Computed values

Within LC-ωPBE-D3(BJ)/SMD//B3LYP-D4, the aqueous oxidation of the Si-H bond of Si(BH3⁻)(SiH3)(OH)-H (a cluster model of silicon with boron) by peracetic acid (3 further explicit waters, etchant at 1 mol/L, one-step oxidation) (remark: this method missed its lab check; the change with temperature is unreliable; B3LYP-D4 and ωB97M-V disagree, so the saddle may be misplaced) is found to have a common logarithm of the transition-state theory (TST) rate per bond per second in 1 molar etchant at 80 °C of -7.2.